Computed values

Formula, Symmetry, Case, Functional, Remark, Energy of formation [eV]
CdZn3O4, P3m1, "neutral Zn vacancy (site 1 of 3), 32-atom cell, from the pure elements", PBEsol, -, 5.69
BN, Cmc21, "neutral B interstitial, under +1% of biaxial strain in the (11-20) plane, 32-atom cell, N-rich", rSCAN, doubtful: it includes the strain energy of another functional's geometry, 14.12
B2 CsH, -, "neutral cesium vacancy defect, 32-atom cell, H-rich", PBE, -, 1.69
Ti2HfCN2, "Imm2, No. 44", "neutral hafnium vacancy defect, 30-atom cell, from the pure elements", PBEsol, -, 5.26
In2GaPAs2, P1, "neutral In-on-Ga antisite (next to 3 As and 1 P), 24-atom cell, from the pure elements", PW91, doubtful: it includes the strain energy of another functional's geometry, 0.28
rutile RuO2, -, "neutral interstitial hydrogen atom, 24-atom cell, Ru-rich", optB88-vdW, doubtful: it includes the strain energy of another functional's geometry, 0.15
Sn3Si3Ge10, Imm2, "neutral Si-on-Sn antisite (next to 2 Ge and 2 Si), 32-atom cell, from the pure elements", optB88-vdW, doubtful: it includes the strain energy of another functional's geometry, 0.04
Li7Mg, P-6m2, "neutral Li vacancy (site 3 of 3), 48-atom cell, Mg-rich", PBEsol, -, 0.74
Al4Se3S, P3m1, "neutral Al vacancy (site 2 of 4), 32-atom cell, from the pure elements", LDA, doubtful: it includes the strain energy of another functional's geometry, 2.54
ZrPtS2Se2, "P3m1, No. 156", "neutral selenium antisite on the sulfur site (next to 3 Zr), 24-atom cell, from the pure elements", r2SCAN+D3(BJ), -, 0.47
TiP-type HfP, "P63/mmc, No. 194", "neutral hafnium vacancy defect, 32-atom cell, Hf-rich", r2SCAN, -, 3.20
MnGa4, Im-3m, "neutral Mn-on-Ga antisite, 30-atom cell, Ga-rich", r2SCAN, doubtful: it includes the strain energy of another functional's geometry, 2.00
Ge2Si3, "R3m, No. 160", "neutral silicon antisite on the germanium site (site 1 of 4), 40-atom cell, Ge-rich", PET-OMat-S (machine-learned potential), -, -0.08
ZrTiN2, Cmmm, "neutral N vacancy (site 2 of 4), 32-atom cell, from the pure elements", r2SCAN, doubtful, 3.32
indium gallium aluminum nitride InGa2Al3N6, "P3m1, No. 156", "neutral gallium vacancy defect (site 1 of 2), 36-atom cell, from the pure elements", SevenNet-0 (machine-learned potential), -, 7.22
icosahedral boron arsenide (B6As), -, "neutral arsenic antisite on the boron site (next to 6 B), 56-atom cell, As-rich", MACE-MPA-0+D3(BJ) (machine-learned potential), -, 1.93